Simulation summary

With r2SCAN with half a core hole, we obtain for an O atom (neighbours Zn at 1.91 Å (which has 4 O), In at 2.10 Å (5 O), Zn at 2.14 Å (5 O), In at 2.31 Å (5 O)) in amorphous InGaZnO4 cooled from the melt at 270 K/ps (defect-free, quenched sample 7, 1 eV broadening, energy scale calibrated to ZnO's measured peak) (remark: not checked against measurements; a learned potential made the glass) an O K-edge absorption cross section at the 1st of 2 peaks of 1.12 Mb and a cross section at the 2nd of 2 maxima in the O K-edge NEXAFS of 0.94 Mb.

With r2SCAN with half a core hole, we obtain for an O atom (of a hydroxyl; neighbours Ga at 1.89 Å (which has 4 O), Zn at 2.10 Å (5 O), Zn at 2.21 Å (4 O); H at 0.977 Å; 0.98 Å from the defect) at interstitial H (charge +1; as a hydroxyl; nearest metals Zn at 2.3 Å, Ga at 2.5 Å, Ga at 2.6 Å, Zn at 2.7 Å and Ga at 3.1 Å) in amorphous In-Ga-Zn oxide (In:Ga:Zn = 1:3:6) (1 eV broadening, energy scale calibrated to ZnO's measured peak) (remark: not checked against measurements; a learned potential made the glass) an O K-edge XANES peak cross-section (only peak) of 1.66 Mb.

With r2SCAN with half a core hole, we obtain for an O atom (neighbours Ga at 1.89 Å (which has 5 O), Ga at 1.89 Å (4 O), In at 2.10 Å (5 O)) in a-In-Ga-O (cation ratio In:Ga = 1:1) (defect-free, quenched sample 6, 1 eV broadening, energy scale calibrated to ZnO's measured peak) (remark: not checked against measurements; a learned potential made the glass) an O K-edge absorption cross section at the 1st of 2 peaks of 1.05 Mb and a cross section at the 2nd of 2 maxima in the O K-edge NEXAFS of 1.15 Mb.

Calculations on an O atom (neighbours Ga at 1.78 Å (which has 4 O), In at 2.05 Å (5 O), In at 2.18 Å (6 O)) in amorphous In-Ga-Zn-O (In:Ga:Zn = 2:3:1) (defect-free, quenched sample 5, 1 eV broadening, energy scale calibrated to ZnO's measured peak) with LAK with a full core hole on r2SCAN geometries (remark: not checked against measurements; a learned potential made the glass) yield an O K-edge absorption cross section at the 1st of 3 peaks of 1.02 Mb, a cross section at the 2nd of 3 maxima in the O K-edge NEXAFS of 0.70 Mb and a photoabsorption cross-section σ at the 3rd of 3 O K-edge peaks of 0.61 Mb.

With LAK with a full core hole on r2SCAN geometries, we obtain for an O atom (neighbours Ga at 1.83 Å (which has 4 O), Ga at 1.87 Å (4 O), Ga at 1.91 Å (5 O); 3.2 Å from the defect) at an O vacancy (charge +2; the missing O was bonded to 3 Ga; nearest metals Ga at 1.8 Å, Ga at 2.1 Å, Ga at 2.4 Å, Ga at 2.8 Å and Ga at 3.3 Å) in amorphous Ga2O3 (1 eV broadening, energy scale calibrated to ZnO's measured peak) (remark: not checked against measurements; a learned potential made the glass; the structure isn't a minimum in HSE06; includes a lasting rearrangement of the glass) an O K-edge XANES peak cross-section (only peak) of 1.19 Mb.

With r2SCAN with a full core hole, we obtain for an O atom (neighbours In at 2.10 Å (which has 5 O), In at 2.12 Å (5 O), In at 2.30 Å (6 O), In at 2.31 Å (5 O); 2.43 Å from the defect) at an O vacancy (charge 0; the missing O was bonded to 4 In; nearest metals In at 1.9 Å, In at 2.3 Å, In at 2.5 Å, In at 2.7 Å and Zn at 3.1 Å) in a-In-Zn-O (cation ratio In:Zn = 5:1) (1 eV broadening, energy scale calibrated to ZnO's measured peak) (remark: not checked against measurements; a learned potential made the glass; it may ionize in a larger cell) an O K-edge absorption cross section at the 1st of 3 peaks of 1.04 Mb, a cross section at the 2nd of 3 maxima in the O K-edge NEXAFS of 0.80 Mb and a photoabsorption cross-section σ at the 3rd of 3 O K-edge peaks of 0.64 Mb.

With r2SCAN with half a core hole, we obtain for an O atom (neighbours Ga at 1.81 Å (which has 4 O), In at 2.09 Å (5 O), In at 2.13 Å (6 O)) in amorphous In-Ga oxide (In:Ga = 3:1) (defect-free, quenched sample 5, 1 eV broadening, energy scale calibrated to ZnO's measured peak) (remark: not checked against measurements; a learned potential made the glass) an O K-edge absorption cross section at the 1st of 2 peaks of 0.87 Mb and a cross section at the 2nd of 2 maxima in the O K-edge NEXAFS of 1.25 Mb.

Calculations on an O atom (of a hydroxyl; neighbours Zn at 2.09 Å (which has 4 O), In at 2.19 Å (6 O), In at 2.34 Å (6 O); H at 0.986 Å; 0.99 Å from the defect) at interstitial H (charge +1; as a hydroxyl; nearest metals Zn at 2.4 Å, Zn at 2.4 Å, Zn at 2.6 Å, In at 2.6 Å and In at 2.9 Å) in a-In-Zn-O (cation ratio In:Zn = 1:3) (1 eV broadening, energy scale calibrated to ZnO's measured peak) with LAK with a full core hole on r2SCAN geometries (remark: not checked against measurements; a learned potential made the glass) yield an O K-edge absorption cross section at the 1st of 3 peaks of 1.36 Mb, a cross section at the 2nd of 3 maxima in the O K-edge NEXAFS of 1.24 Mb and a photoabsorption cross-section σ at the 3rd of 3 O K-edge peaks of 0.42 Mb.

With r2SCAN with half a core hole, we obtain for an O atom (neighbours Zn at 1.93 Å (which has 4 O), Zn at 1.96 Å (4 O), Zn at 2.00 Å (4 O), In at 2.15 Å (5 O)) in amorphous In-Zn oxide (In:Zn = 1:5) (defect-free, quenched sample 3, 1 eV broadening, energy scale calibrated to ZnO's measured peak) (remark: not checked against measurements; a learned potential made the glass) an O K-edge absorption cross section at the 1st of 5 peaks of 0.79 Mb, a cross section at the 2nd of 5 maxima in the O K-edge NEXAFS of 0.92 Mb, a photoabsorption cross-section σ at the 3rd of 5 O K-edge peaks of 1.30 Mb, an oxygen K-edge X-ray absorption cross section at peak 4 of 5 of 0.68 Mb and an oxygen K-edge X-ray absorption cross section at peak 5 of 5 of 0.62 Mb.

With LAK with a full core hole on r2SCAN geometries, we obtain for an O atom (neighbours Ga at 1.84 Å (which has 4 O), In at 2.01 Å (4 O), In at 2.31 Å (6 O)) in amorphous In-Ga-Zn-O (In:Ga:Zn = 2:1:3) (defect-free, quenched sample 6, 1 eV broadening, energy scale calibrated to ZnO's measured peak) (remark: not checked against measurements; a learned potential made the glass) an O K-edge absorption cross section at the 1st of 2 peaks of 0.93 Mb and a cross section at the 2nd of 2 maxima in the O K-edge NEXAFS of 0.51 Mb.

With r2SCAN with half a core hole, we obtain for an O atom (neighbours Zn at 1.95 Å (which has 4 O), Zn at 2.02 Å (5 O), In at 2.18 Å (5 O), In at 2.44 Å (6 O)) in a-In-Zn-O (cation ratio In:Zn = 2:1) (defect-free, quenched sample 8, 1 eV broadening, energy scale calibrated to ZnO's measured peak) (remark: not checked against measurements; a learned potential made the glass) an O K-edge absorption cross section at the 1st of 2 peaks of 1.21 Mb and a cross section at the 2nd of 2 maxima in the O K-edge NEXAFS of 0.77 Mb.

With r2SCAN with half a core hole, we obtain for an O atom (neighbours Ga at 1.87 Å (which has 4 O), Ga at 2.04 Å (6 O), In at 2.08 Å (5 O)) in amorphous In-Ga-Zn-O (In:Ga:Zn = 1:4:1) (defect-free, quenched sample 2, 1 eV broadening, energy scale calibrated to ZnO's measured peak) (remark: not checked against measurements; a learned potential made the glass) an O K-edge absorption cross section at the 1st of 3 peaks of 1.38 Mb, a cross section at the 2nd of 3 maxima in the O K-edge NEXAFS of 0.84 Mb and a photoabsorption cross-section σ at the 3rd of 3 O K-edge peaks of 0.53 Mb.